DFT results

Compound & Space group & Method & Result \\
\hline
ordered Sr₀.₅Ca₀.₅Zn & Amm2 & DFT (r2SCAN) & Fermi-level DOS projected onto Sr 4d orbitals (per eV per Sr atom) 1.02; Fermi-level DOS projected onto Ca 3d orbitals (per eV per Ca atom) 0.68; Fermi-level DOS projected onto Zn 3d orbitals (per eV per Zn atom) 0.006 \\
Sc₂ZrIr & Cmcm & DFT (r2SCAN) & Fermi-level DOS projected onto Sc 3d orbitals (per eV per Sc atom) 0.77; Fermi-level DOS projected onto Zr 4d orbitals (per eV per Zr atom) 1.02; Fermi-level DOS projected onto Ir 5d orbitals (per eV per Ir atom) 0.25 \\